| Formula | Case | Functional | Remark | Result |
|---|---|---|---|---|
| bare Ag(111) | ordered monolayer of the carboxylic acid C7H6O2 (R-COOH → RCOO* + ½ H2, R = phenyl), 4.63 molecules per nm², 2 per cell | BEEF-vdW on rev-vdW-DF2 geometries | not checked against measurements | energy of reaction per attached molecule starting from the unfunctionalised substrate and the gas (negative if downhill) -0.41 eV; work function of the bare surface 4.65 eV |
| unmodified GaN (10-10) surface | ordered monolayer of the carboxylic acid C9H18O2 (R-COOH → RCOO* + H*, R = octyl, H* on a surface anion), areal density 4.06 nm⁻², 2-molecule supercell | rev-vdW-DF2 | not checked against measurements | energy of reaction per attached molecule starting from the unfunctionalised substrate and the gas (negative if downhill) -3.64 eV; energy change per unit area on reaction of the gas with the uncoated surface (negative if energy is released) -14.8 eV/nm² |